Simulation summary

scalar-relativistic PBE0 run on isolated neutral Sc–Pb atom pair, state: lowest found, energy reference: free atoms (remark: not checked against measurements; lacks spin-orbit coupling, which matters here) finished: interaction energy (1 Å apart) = 191.3 eV, interaction energy (1.1 Å apart) = 128.5 eV, interaction energy (1.2 Å apart) = 87.53 eV, interaction energy (1.3 Å apart) = 59.77 eV, interaction energy (1.4 Å apart) = 40.87 eV, interaction energy (1.5 Å apart) = 27.71 eV
HSE06 run on extra carbon atom in an interstitial position near the SiO₂/SiC(1-100) boundary (4H polytype), 0.9 Å into the 4H-SiC from interface 1, bonded to 3 C at charge +2, bonded to 3 C + 1 Si at charge -4 (remark: one site in one model; includes a wider rearrangement of the stack; the defect moves or rebonds away from this site; this method missed its lab check) finished: transition level above valence band of amorphous SiO2 (+1/0) = 3.73 eV, transition level below conduction band of amorphous SiO2 (+1/0) = 3.74 eV
r²SCAN run on a stack of amorphous Ta2O5 between TiN(001) electrodes, interface 2 (remark: one small model of the interface) finished: areal density of N-Ta bonds from electrode to oxide = 4.3 per nm², mean length of N-Ta bonds from electrode to oxide = 2.14 Å, areal density of Ti-O bonds from electrode to oxide = 10.3 per nm², mean length of Ti-O bonds from electrode to oxide = 2.12 Å
HSE06 at r2SCAN's lattice run on zinc blende SiGe, complex formed by interstitial oxygen and interstitial hydrogen (Oᵢ–Hᵢ), an ordered alloy, charge +1, C1 symmetry (remark: further local modes may be missing) finished: bond length O-H (at the defect, 64-site cell, one k-point) = 0.976 Å
r²SCAN run on non-crystalline InGaZnO₄, O atom (of a hydroxyl; neighbours In at 2.24 Å (which has 5 O), In at 2.28 Å (6 O), In at 2.40 Å (5 O); H at 0.973 Å; 0.97 Å from the defect) at interstitial H (charge -1; as a hydroxyl; nearest metals Zn at 2.4 Å, Zn at 2.6 Å, In at 2.8 Å, In at 2.8 Å and In at 2.9 Å) (remark: not checked against measurements; a learned potential made the glass; it may ionize in a larger cell; metals trap two of the electrons, and in HSE06 such forms are almost never as stable as charge +1; without the cell's charged background, about 0.2 eV higher per unit of positive charge; with the core hole its sign may differ) finished: initial-state O 1s binding-energy shift (relative to its element's mean in the defect-free film) = 0.59 eV, initial-state O 1s binding-energy shift (relative to the same atom without the defect) = 1.09 eV
DD-PBE0 on r2SCAN geometries run on an extra Na atom in hydrogenated amorphous silicon carbonitride (SiCN:H) with 39% H, charge +1, Fermi level at mid-gap, mean over cells' lowest sites (remark: not checked against measurements; the glass is a bond-switching model; the glass settled further in some cells) finished: solution energy (against a free Na atom) = -1.48 eV
HSE06 ΔSCF on r2SCAN+rVV10 geometries run on bare bixbyite In2O3(111), surface In atom (bonded to 5 O, and to Cl of the adsorbate; 0.9 Å below the adsorbate-free surface's top heavy atom; one of 2 alike) beside reacted MoO2Cl2 (split into ClMoO2 (on In and O) and Cl (on In)), coverage 0.56 per nm² (remark: its lab check passed, but had no case like this; other products may be lower) finished: core-level In 3d5/2 binding-energy shift (relative to the substrate's own line) = 0.01 eV
r²SCAN run on theta-Al₂O₃ (#12), complex formed by interstitial hydrogen and interstitial hydrogen (Hᵢ–Hᵢ), minimum-energy configuration at every charge state (remark: the pair may not be bound; not checked against measurements) finished: transition level above valence band (+2/0) = 2.54 eV, pressure coefficient of the transition level's height above the valence band (+2/0) = 2 meV/GPa, pressure coefficient of the transition level's depth below the conduction band (+2/0) = 43 meV/GPa
RPBE//rev-vdW-DF2 run on Ru(0001) with adsorbed CH₃C(C)CHC(C)CH₂ (remark: the same calculation in rev-vdW-DF2 missed its lab check) finished: formation energy (against CH4(g) and H2(g)) = 7.95 eV
r²SCAN run on interstitial H near the a-SiO₂/a-InGaZnO₄ interface (model 2), 0.2 Å from interface 1 in a-InGaZnO₄, bonded to 1 O for q = +1 and to 1 In + 1 Zn for q = -1, EF at the VBM of a-InGaZnO₄, relative to H₂ molecules (remark: one site in one model; includes a wider rearrangement of the stack; not checked against measurements) finished: formation energy (charge +1) = -2.42 eV
PW6B95-D3(BJ)//ωB97X-D3(BJ) run on MoF₆ + BCl₃ → MoClF₅ + BCl₂F (gas-phase ligand exchange) (remark: not checked against measurements) finished: reaction enthalpy at 298 K = -37.6 kJ/mol
transition-state theory on HSE06-D3(BJ)//r2SCAN+rVV10 run on a-HfO₂ surface, F surface density 6.7 nm⁻², ligand transfer F* + Zn(CH3)2 → CH3* + ZnF(CH3), which hands CH3 to a top Hf atom (originally bonded to 5 F and 1 O), 1.19 nm^2 surface supercell (remark: r2SCAN+rVV10 missed its lab check on barriers; a higher saddle may lie on the way; a lower path may exist; one patch of a glass that a learned potential made; the barrier may be largely the molecule's release from another site; the products lie above the transition state; the surface is metastable, as it has a lower form) finished: log10 of the rate of crossing the barrier in s⁻¹ (from the gas at 1 Torr, per free site, 150 °C) = -3.4, log10 of the rate of crossing the barrier in s⁻¹ (from the gas at 1 Torr, per free site, 250 °C) = -2.5, log10 of the rate of crossing the barrier in s⁻¹ (from the gas at 1 Torr, per free site, 350 °C) = -1.8, log10 of the rate constant of crossing the barrier in s⁻¹ (from the adsorbed state, 150 °C) = -3.0, log10 of the rate constant of crossing the barrier in s⁻¹ (from the adsorbed state, 250 °C) = 0.1, log10 of the rate constant of crossing the barrier in s⁻¹ (from the adsorbed state, 350 °C) = 2.2
r2SCAN ΔSCF on r2SCAN+rVV10 geometries run on bare RuAl(110), O atom (bonded to C; one of 3 alike) of intact adsorbed Mo(CO)6, coverage 1.00 per nm² (remark: not checked against measurements; at best metastable, as a reacted form is lower; a charge-transfer final state, so the main line may lie higher) finished: core-level O 1s binding-energy shift (relative to O bonded to C in gaseous hexacarbonylmolybdenum, after adding the adsorbate-free surface's work function) = -2.52 eV, final-state (screening) part of the O 1s shift (relative to O bonded to C in gaseous hexacarbonylmolybdenum, after adding the adsorbate-free surface's work function) = -2.13 eV
PBE0-D3(BJ) run on gaseous Sn(SiMe3)Cl3 finished: Sn-Si distance (centre to ligand) = 2.589 Å, Sn-Cl distance (centre to ligand) = 2.334 Å, intrinsic atomic orbital charge on the central Sn = 0.97 e, Bader charge on the central Sn = 1.37 e
RPBE on r2SCAN geometries run on clean Si(100) (p(2×2), buckled dimers), one impact of a neutral 15 eV Ar atom, incident along the normal, on a line that passes 1.79 Å from Si at the top and 0.84 Å from Si 1.4 Å below the top, slab at 0 K (remark: not checked against measurements; one trajectory, not a mean; too near zero to tell its sign) finished: lasting energy change (of the relaxed slab and whatever left it, at rest, over the untouched slab and the free projectile) = 0.16 eV
binary-encounter-Bethe (BEB) theory on Hartree-Fock orbitals with an ωB97M-V threshold run on gaseous ZrCpBr3, name: tribromo(cyclopentadienyl)zirconium (remark: not checked against measurements; Hartree-Fock's electronic state may differ from DFT's) finished: electron-impact ionization rate coefficient (Maxwellian electrons, kT = 2 eV) = 7.4e-16 m³/s, electron-impact ionization rate coefficient (Maxwellian electrons, kT = 3 eV) = 6e-15 m³/s, electron-impact ionization rate coefficient (Maxwellian electrons, kT = 5 eV) = 3.8e-14 m³/s, electron-impact ionization rate coefficient (Maxwellian electrons, kT = 10 eV) = 1.9e-13 m³/s